Calculated properties

formula; system; functional; remark; quadrupole coupling C_Q of ¹⁷O [MHz]
melt-quenched amorphous InGaZnO4 (quench rate 3 K/ps); "O atom (bonded to 1 In, 1 Ga and 2 Zn; 3.35 Å from the defect) at interstitial H (charge -1; as a hydroxyl; nearest metals Ga at 2.4 Å, Ga at 2.5 Å, Zn at 2.5 Å, Ga at 2.6 Å and In at 2.7 Å)"; HSE06 on r²SCAN geometries; "such values missed their lab check; a learned potential made the glass; metals trap two of the electrons, and in HSE06 such forms are almost never as stable as charge +1; includes a lasting rearrangement of the glass; the sign means little, as η is near 1"; -2.33